Simulation summary

## bilayer of BiTeI (Te-Bi-I from the bottom) sliding from AbC AbC to AbC BcA stacking, sites lettered from the bottom, anions in capitals
DFT (LDA) results
remark: not checked against measurements; the LDA lacks long-range dispersion
binding energy between the layers in AbC AbC stacking: 11.65 meV/Å^2